First-principles data

Crystal	System	Theory	Remark	Relative energy with respect to the ferroelectric Pca2_1 film [meV per formula unit]
polar Pca2₁ Hf0.5Zr0.5O2 containing Lu on 6.25% of cation sites together with compensating O-site vacancies on 1.56% of O sites	lattice-matched to the polar phase's (111) plane under +2% biaxial strain, own minimum-energy orientation, cation disorder from a single Hf15Zr15Lu2O63 SQS	HSE06 on r²SCAN+rVV10 geometries	not checked against measurements	0.0
polar orthorhombic (Pca21) Hf0.5Zr0.5O2 with Ba on 6.25% of the cation sites and compensating vacancies on 3.12% of the O sites	clamped to the polar phase's (111) plane at +2% biaxial strain, in its own lowest orientation, one quasi-random Hf15Zr15Ba2O62 cell	r²SCAN	not checked against measurements; the polar phase is strongly distorted; the best-oriented polar phase is strongly distorted	0.0